PBEsol run on MoCo [P4/mmm, tetragonal] (remark: doubtful) finished: D(E) averaged from about 0.2 eV below to about 0.2 eV above EF = 0.621 states/eV per atom
PBE run on LiGaAsCl [I2_12_12_1, orthorhombic], under 3 GPa pressure (remark: doubtful) finished: static dielectric constant κ = 13
LDA run on TaWSe4 [P-6m2, hexagonal], under biaxial strain of +4.5% in the (0001) plane, other dimensions fixed finished: D(E) averaged from about 0.2 eV below to about 0.2 eV above EF = 0.464 states/eV per atom
PBE run on Sn2SSe [R-3m] finished: crystal density = 5.508 g/cm3, mean distance to the closest neighbouring atom = 2.953 Å, unit-cell edge length a = 4.205 Å, cell parameter along the c axis = 20.58 Å, average Sn-site bond length (6 nearest neighbors) = 2.973 Å